First-principles data

Crystal & Symmetry & System & Theory & Remark & Result \\
\hline
gas-phase insertion pathway from GeCl$_4$ + SiHCl to GeCl$_3$SiHCl$_2$ & - & - & r2SCAN-D4//ωB97X-D3(BJ) & the same calculation in ωB97M-V missed its lab check on activation energies & H(TS) − H(separated reactants) at 298 K on the singlet (S = 0) surface -15.0 kJ/mol \\
vacuum-separated HfO$_2$ (011) slab containing 8 cation planes and constructed from the non-centrosymmetric orthorhombic structure (space group Pca2_1) & - & P ∥ c, F⁻(ads) on the P+ face and substitutional F_O on the P− face, 1 of each per 37 Å² cell & one-shot HSE06 on r2SCAN+rVV10 orbitals and geometries & not checked against measurements; the bare film is only metastable & per-pair energy of placing charges on the bare film's surfaces by reaction with HF and elimination of H$_2$O (negative means energetically favourable) -3.799 eV; shift in bulk-based ionization potential from the bare-slab value (averaged over both surfaces) 1.34 eV \\
amorphous Ga-Zn oxide (Ga:Zn = 5:1) & - & Ga atom (bonded to 4 O at 1.81 to 1.86 Å), defect-free, quenched sample 7 & LAK on r2SCAN geometries & such values missed their lab check; a learned potential made the glass & ⁷¹Ga QCC (C_Q) 8.9 MHz \\
a shorted capacitor of wurtzite GaN (0001) between MoO2-ended SrMoO3(001) electrodes & - & 8 cation planes thick, cubic perovskite SrMoO3 strained to fit the film, abrupt single-domain model & LDA on r2SCAN+rVV10 geometries & not checked against measurements; a band edge is near the Fermi level in r2SCAN+rVV10, so carriers may spill into the film & out-of-plane electric field E$_{film}$ (negative if opposed to the polarization P) -6.0 MV/cm \\
initially bare hexagonal La2O3(0001), after adsorbing 11.6 HBr per nm² & - & removal of one surface atom as H2O(g), 1.20 nm² cell & rev-vdW-DF2//r2SCAN+rVV10 & not checked against measurements; a rebuilt layer, which a real surface needn't reach; an upper bound & removal energy at the easiest site found, with any ligands taken from the surface 1.20 eV \\
bare (110)-oriented In$_{0.5}$Ga$_{0.5}$As substrate & - & etch step *Ga + *AsH2 + HF(g) → *Ga-F + AsH3(g) (HF turning AsH2 into AsH3, with its F going to Ga; once the site has reacted with 2 HF), 1.46 nm² surface cell & r2SCAN+rVV10 & not checked against measurements; a better way to the gas may need less; a higher saddle may lie on the way; the alloy is an ordered stand-in; the saddle covers only a later part of the step & effective activation energy E$_a$,eff (largest rise from any state to any subsequent state, desorption included) 1.23 eV \\
ordered AlSb$_{0.75}$As$_{0.25}$ & P$\bar{4}$3m & Ag$_{Al}$, chemically ordered alloy, elemental reservoirs (Δμ$_i$ = 0 for all species) & HSE06 & not checked against measurements & energy of defect formation with the Fermi level at the gap centre 1.90 eV; thermodynamically stable charge state at E$_F$ = E$_{VBM}$ + E$_g$/2 -1 e; defect formation energy of the 0 charge state for E$_F$ at the valence band edge 2.21 eV; defect formation energy of the -1 charge state for E$_F$ at the valence band edge 2.62 eV; defect formation energy of the -2 charge state for E$_F$ at the valence band edge 3.53 eV \\
amorphous CaMgSi2O6 & - & one Ar atom, at one cell's lowest site, centred 2.42 Å from the nearest atom of the undisturbed glass, closest contact Ar to O 2.70 Å & r2SCAN+rVV10 & not checked against measurements; a learned potential made the glass & E$_{sol}$ (vs. free gas, < 0 if bound) 0.65 eV; change in zero-point energy on dissolution 0.03 eV \\